DFT results

Task: estimate the GGA-PBEsol result for hcp zinc in P6₃/mmc, #194 (+3% biaxial strain in the (11-20) plane) (remark: doubtful).
Answer: energy relative to the unstrained cell 14.02 meV/atom